First-principles data

Calculations on Mg2In2Te5 (space group P-3m1) with r²SCAN+rVV10 yield a mean on site force constant (Mg) of 53 N/m, a mean on site force constant (In) of 117 N/m and a mean on site force constant (Te) of 86 N/m.